First-principles data

Within DFT-LDA, cassiterite (stannic oxide) (uniaxial strain ∥ [001]: -2%) is found to have a strain energy E_s of 4.680 meV atom⁻¹ and an applied uniaxial stress (σ > 0 for tension) of -6.218 GPa.